Simulation summary

## Ge2 Mo1 V2 in P4/mbm, +1% biaxial strain in the (110) plane
SevenNet-l3i5 (machine-learned potential) results
remark: doubtful: it relaxed to a cell whose proportions differ from the given one's by over 8%
energy relative to the unstrained cell: 2.344 meV/atom
mean in-plane stress, positive in tension: 2.544 GPa

## ordered Mg0.25Cd0.25Zn0.5O in R3m, -1% uniaxial strain along [0001]
DFT-PBEsol results
energy relative to the unstrained cell: 0.764 meV/atom
uniaxial stress, positive in tension: -1.615 GPa